Simulation summary

## monoclinic Sc2Ag2Ti2Se5S3 [Cm]
GGA-PBEsol results
mixing energy relative to ScAgTiS4 and ScAgTiSe4 in the Imma structure: 9.268 meV atom⁻¹

## ScAgTiSeS3 [C2/m]
TM results
remark: doubtful: it includes the strain energy of another functional's geometry
mixing energy relative to ScAgTiS4 and ScAgTiSe4 in the Imma structure: 5.259 meV atom⁻¹